First-principles data

| Compound | Space group | Theory | Result |
|---|---|---|---|
| MoO2 | P-3m1 | SCAN | electronic density of states near the Fermi level (within about 0.2 eV) 0.525 states/eV per atom; mean Fermi velocity ⟨vF⟩ 3.364 10⁵ m/s |
| HSbTe3 | R-3, no. 148 | DFT-PBEsol | electronic density of states near the Fermi level (within about 0.2 eV) 0.482 states/eV per atom |